{"formula": "Mn₃Ta₂Hf(1 1 0) surface", "sg": "P4/mmm", "case": "4.3 Å slab", "xc": "HSE", "density of states within about 0.2 eV of the Fermi energy [states/eV per atom]": 0.481, "spin polarisation in the vicinity of the Fermi level [%]": -28.57, "maximum local spin moment [μB]": 3.529}
{"formula": "Ag₅Au(101̄0) surface", "sg": "P6̄2m", "case": "8.6 Å slab", "xc": "r²SCAN", "density of states within about 0.2 eV of the Fermi energy [states/eV per atom]": 0.342}
{"formula": "Al₂Ni", "sg": "Immm", "xc": "GGA-PBEsol", "density of states within about 0.2 eV of the Fermi energy [states/eV per atom]": 0.273, "average band velocity magnitude at E_F [10⁵ m/s]": 7.533}
{"formula": "In₂La₆Sb(101̄0) surface", "sg": "P6̄2m", "case": "7.5 Å slab", "xc": "r²SCAN", "density of states within about 0.2 eV of the Fermi energy [states/eV per atom]": 1.584}
{"formula": "ZrNi2Si2", "sg": "I4/mmm", "case": "(100) surface, 9.3 Å film", "xc": "r²SCAN", "density of states within about 0.2 eV of the Fermi energy [states/eV per atom]": 0.665}
{"formula": "Co₂Ir₃W(1 1 0) surface", "sg": "C2/m", "case": "7.6 Å slab", "xc": "r²SCAN", "density of states within about 0.2 eV of the Fermi energy [states/eV per atom]": 0.970, "spin polarisation in the vicinity of the Fermi level [%]": -23.21, "maximum local spin moment [μB]": 2.164}
{"formula": "Pt8Sn", "sg": "I4/mmm", "case": "(001) surface, 7.9 Å film", "xc": "r²SCAN", "density of states within about 0.2 eV of the Fermi energy [states/eV per atom]": 0.936}
{"formula": "Ga₂CuAu₃(0 1 0) surface", "sg": "Pmmn", "case": "10.7 Å slab", "xc": "r²SCAN", "density of states within about 0.2 eV of the Fermi energy [states/eV per atom]": 0.321}
{"formula": "3C-Ag(3 1 1) surface", "case": "15.9 Å slab", "xc": "WC", "density of states within about 0.2 eV of the Fermi energy [states/eV per atom]": 0.282}
{"formula": "Co₅Ti(1 0 0) surface", "sg": "Cmmm", "case": "3.5 Å slab", "xc": "optB88-vdW", "remark": "doubtful", "density of states within about 0.2 eV of the Fermi energy [states/eV per atom]": 1.415, "spin polarisation in the vicinity of the Fermi level [%]": -61.92, "maximum local spin moment [μB]": 1.600}
{"formula": "InAu₂Y(112̄0) surface", "sg": "P6₃/mmc", "case": "9.4 Å slab", "xc": "SOGGA", "density of states within about 0.2 eV of the Fermi energy [states/eV per atom]": 0.649}
{"formula": "HoFe2B2", "sg": "I4/mmm", "xc": "optB86b-vdW+U", "density of states within about 0.2 eV of the Fermi energy [states/eV per atom]": 0.778, "spin polarisation in the vicinity of the Fermi level [%]": -40.68, "maximum local spin moment [μB]": 3.962}